First-principles data

* Y2Al3 in Fdd2: r2SCAN current spin polarisation (positive for majority spin) 10 %, min. plasma freq. over all directions 1.99 eV, highest Drude plasma frequency along any direction 3.06 eV, ρλ product 21.9 10⁻¹⁶ Ω m², resistivity × electron MFP, best axis 17.4 10⁻¹⁶ Ω m², product of bulk resistivity and mean free path along the least favourable axis 37.1 10⁻¹⁶ Ω m²
* Ba2BiO4 in I4/mmm: r2SCAN current spin polarisation (positive for majority spin) 0.00 %, min. plasma freq. over all directions 0.15 eV, highest Drude plasma frequency along any direction 3.43 eV, ρλ product 45.2 10⁻¹⁶ Ω m², resistivity × electron MFP, best axis 30.2 10⁻¹⁶ Ω m², rms electron velocity at the Fermi level 7.28 10⁵ m/s
* La5IrS4 in I4/m: r2SCAN current spin polarisation (positive for majority spin) 0.00 %, min. plasma freq. over all directions 2.09 eV, highest Drude plasma frequency along any direction 2.50 eV, ρλ product 24.8 10⁻¹⁶ Ω m², resistivity × electron MFP, best axis 19.6 10⁻¹⁶ Ω m², product of bulk resistivity and mean free path along the least favourable axis 28.6 10⁻¹⁶ Ω m²
* LaPtSi2 in Cmcm: r2SCAN current spin polarisation (positive for majority spin) 0.00 %, min. plasma freq. over all directions 3.30 eV, highest Drude plasma frequency along any direction 5.00 eV, ρλ product 18.0 10⁻¹⁶ Ω m², resistivity × electron MFP, best axis 14.9 10⁻¹⁶ Ω m², product of bulk resistivity and mean free path along the least favourable axis 29.2 10⁻¹⁶ Ω m²
* Zr5Ni4Al in P4/m: r2SCAN current spin polarisation (positive for majority spin) 0.00 %, min. plasma freq. over all directions 2.24 eV, highest Drude plasma frequency along any direction 3.32 eV, ρλ product 20.5 10⁻¹⁶ Ω m², resistivity × electron MFP, best axis 13.9 10⁻¹⁶ Ω m², product of bulk resistivity and mean free path along the least favourable axis 26.8 10⁻¹⁶ Ω m²
* Td-tungsten ditelluride: r2SCAN current spin polarisation (positive for majority spin) 0.00 %, min. plasma freq. over all directions 0.63 eV, highest Drude plasma frequency along any direction 1.12 eV, ρλ product 160.5 10⁻¹⁶ Ω m², resistivity × electron MFP, best axis 116.0 10⁻¹⁶ Ω m², product of bulk resistivity and mean free path along the least favourable axis 307.2 10⁻¹⁶ Ω m²
* Zr3TiN4 in Pm-3m: r2SCAN current spin polarisation (positive for majority spin) 0.00 %, min. plasma freq. over all directions 5.95 eV, highest Drude plasma frequency along any direction 5.95 eV, ρλ product 9.1 10⁻¹⁶ Ω m², resistivity × electron MFP, best axis 9.1 10⁻¹⁶ Ω m², product of bulk resistivity and mean free path along the least favourable axis 9.1 10⁻¹⁶ Ω m²
* NiAs-type aluminum phosphide: r2SCAN current spin polarisation (positive for majority spin) 0.00 %, min. plasma freq. over all directions 2.75 eV, highest Drude plasma frequency along any direction 3.70 eV, ρλ product 43.9 10⁻¹⁶ Ω m², resistivity × electron MFP, best axis 31.3 10⁻¹⁶ Ω m², product of bulk resistivity and mean free path along the least favourable axis 55.0 10⁻¹⁶ Ω m²